{"formula": "AgGaLi₂Mg₄", "sg": "P4/mmm", "xc": "LDA", "remark": "doubtful: it includes the strain energy of another functional's geometry", "enthalpy of mixing ΔH_mix from the Fm3̄m end members LiMg₂Ag and LiMg₂Ga [meV per atom]": -22.14}